Simulation summary

[PET-OMat-S+D3(BJ) (machine-learned potential)] ZnCd6S7 (space group I-4m2): bulk modulus B = 61 GPa
[PET-OMat-S (machine-learned potential)] InRbBr4 (space group P2_1/c): bulk modulus B = 13 GPa
[MACE-MPA-0 (machine-learned potential)] ZnFeCo2 (space group P4/mmm): bulk modulus B = 169 GPa
[LAK] cubic GeTe (space group Fm-3m): bulk modulus B = 43 GPa; vs measured: GeTe (R3m): bulk modulus 49.9 GPa